(11-20) LaLuO3 surface (space group #156), d_slab = 3.8 Å
functional: PBE
valence band maximum below the vacuum level: 4.6 eV

Pb3C2Ge (space group P3m1), (11-20) surface, 6.0 Å film
functional: r2SCAN
near-Fermi-level density of states (DOS, window half-width ≈ 0.2 eV): 0.238 states/eV per atom

(11-20) BaGa4Sn surface (space group #156), d_slab = 9.5 Å
functional: r2SCAN
near-Fermi-level density of states (DOS, window half-width ≈ 0.2 eV): 0.389 states/eV per atom

(110) ordered Ba0.5Sr0.5O surface (space group #123), d_slab = 8.0 Å
functional: PBE0@PBE
electron affinity (EA): 0.7 eV